Computed values

bare tungsten(110), HfI4 adsorbed on a full inhibitor layer of ethanol (bound by EtOH → C2H5O* + ½ H2; 6.7 per nm²), less one molecule per cell,, lateral cell area: 1.48 nm² | optB88-vdW//r²SCAN+rVV10 (remark: not checked against measurements; the reference layer relaxed to a lower form) | molecular adsorption energy (negative if bound): -0.64 eV